DFT results

Hf3Tl (space group I4/mmm), (100) surface | DFT-r2SCAN | surface energy: 1.75 J m⁻²
Rb₄OI (space group Cmcm) | r2SCAN+rVV10 | atomic volume: 43.2 Å³/atom
Zr₃NbC₄ (space group C2/m) | DFT-r2SCAN | total magnetic moment per atom: 0.00 μB per atom
CaHfAs2 (space group R-3m) | DFT-r2SCAN | formation energy: -1.36 eV atom⁻¹